Simulation summary

[DFT-r2SCAN] NaCu(SO₄)F (C2/c): calculated band gap = 1.65 eV